DFT results

MnLu2Se4 spinel by DFT (r2SCAN) (remark: with a gain too small to trust) → spin rotation per unit length along the spiral propagation direction 112 ° per nm, pitch length of the magnetic spiral 32 Å, angle away from parallel or antiparallel alignment for the spiral's nearest rotating spins 45 deg